{"compound": "ferroelectric orthorhombic HfO2", "system": "pair made of silicon replacing hafnium and silicon replacing hafnium, charge +1, spin 1/2, about C1 symmetry, nucleus: O with 1 Si at 1.81 Å and 2 Hf at 2.32 to 2.65 Å, with the most spin", "method": "HSE06 hybrid DFT", "remark": "a lower, rearranged state exists; the electron may be partly the host's own", "¹⁷O isotropic hyperfine coupling constant [MHz]": -50.8, "axial component of the ¹⁷O hyperfine tensor, (A∥ − A_iso)/2 [MHz]": -115, "e²qQ/h for ¹⁷O [MHz]": -10.5, "asymmetry parameter η": 0.60, "spin-up minus spin-down electron count in the atom's Voronoi cell [electrons]": 0.723, "atomic s spin population ρs (PAW sphere) [electrons]": 0.012}